Computed values

Compound  Space group  Theory  Ratio of absorption cross-section to particle volume for a small sphere suspended in water at wavelengths of 400 to 700 nm [μm²/μm³]  Ratio of absorption cross-section to particle volume for a small sphere suspended in water at wavelengths of 700 to 1350 nm [μm²/μm³]
FeRh$_2$Pd  R-3m  r2SCAN meta-GGA  11  2.4
Hf$_4$Rh$_3$Zn  I4/mmm  r2SCAN meta-GGA  19  5.4
V$_6$Mo  R-3  r2SCAN meta-GGA  11  5.2
Ni$_2$PdB  Cmcm  r2SCAN meta-GGA  21  4.1
Ca$_3$Zr$_2$NbN$_6$  C2/m  r2SCAN meta-GGA  5.4  17
NiAs-type AlAs  P6$_3$/mmc  r2SCAN meta-GGA  7.9  1.5
ErHCl  R-3m  r2SCAN+rVV10  16  6.2
Y4COS2  P2/m  r2SCAN meta-GGA  24  19
NpNiSi$_3$  I4mm  r2SCAN meta-GGA  11  4.5
Sr3Ca4Ag4  Immm  r2SCAN meta-GGA  59  4.9
MgCu$_5$Al$_7$  Imm2  r2SCAN meta-GGA  7.8  3.1
Sc2Pd5Pt  Pbam  r2SCAN meta-GGA  8.0  5.6
anticotunnite Mg$_2$Ge  -  r2SCAN meta-GGA  6.7  1.4
SrSn$_5$  Immm  r2SCAN meta-GGA  11  2.6
Ca$_2$Au$_5$Al$_2$  P4/mmm  r2SCAN meta-GGA  21  3.7
TlMnTeO6  P312, No. 149  r2SCAN meta-GGA  8.5  3.5